DFT results

With LDA, we obtain for the (1 0 0) tetragonal FePdP surface (P4/nmm) (slab thickness = 7.2 Å) (remark: doubtful) an electron spin polarization in an energy window around EF of -38.64 %. With r2SCAN, we obtain for a Co_Cu (q = 0) center (site 3 of 3) in tetragonal CoCu7 (I4/mmm) (supercell size: 32 atoms) (remark: doubtful: the run may have ended in a false, metastable or unconverged electronic or spin state) an electron spin polarization in an energy window around EF of -6.97 % and a net magnetic moment of the simulation cell (spin only) of 1.931 Bohr magnetons. Calculations on a Ni_Cu center in tetragonal Pd4Cu (I4/mmm) (site fraction 1/5) with HSE06 yield an electron spin polarization in an energy window around EF of -58.44 %, a net magnetic moment of the simulation cell (spin only) of 7.687 Bohr magnetons and a maximum site-projected spin moment of 1.441 Bohr magnetons. With BEEF-vdW, we obtain for monoclinic LaY2Fe4Ni5 (C2) an electron spin polarization in an energy window around EF of -54.19 % and a maximum site-projected spin moment of 2.391 Bohr magnetons. With PBEsol, we obtain for the (1 0 1) tetragonal Mn4FeNi5 surface (P4/mmm) (slab thickness = 10.7 Å) (remark: doubtful) an electron spin polarization in an energy window around EF of -34.71 %. With r2SCAN, we obtain for an As_Fe center in cubic BaFeO3 (Pm-3m) (site fraction 1/7) (remark: doubtful) an electron spin polarization in an energy window around EF of 47.41 %. Calculations on the (1 1 0) tetragonal Fe2PtPdNi2 surface (P4/mmm) (slab thickness = 11.1 Å) with PBEsol (remark: doubtful) yield an electron spin polarization in an energy window around EF of -64.81 %. With PBEsol, we obtain for the (0 0 1) tetragonal Ir2NiO6 surface (P42/mnm) (slab thickness = 18.5 Å) (remark: doubtful) an electron spin polarization in an energy window around EF of 4.62 %. Calculations on the (1 1 0) cubic MnCoPtAl surface (F-43m) (slab thickness = 8.4 Å) with PBEsol (remark: doubtful) yield an electron spin polarization in an energy window around EF of -11.63 %. Calculations on the (110) surface of Fe2AlSi (P4/mmm) (3.9 Å film) with HSE06 (remark: doubtful) yield an electron spin polarization in an energy window around EF of -20.26 %. Calculations on the (1 1 0) tetragonal RuCo2Al3 surface (P4/mmm) (slab thickness = 4.1 Å) with HSE06 yield an electron spin polarization in an energy window around EF of 31.95 %. Calculations on a (001) film of Ti2Co (about 10 Å thick ({100} on the underlying cubic axes), with Nb for the outermost Ti) with PBEsol yield an electron spin polarization in an energy window around EF of -19.80 %.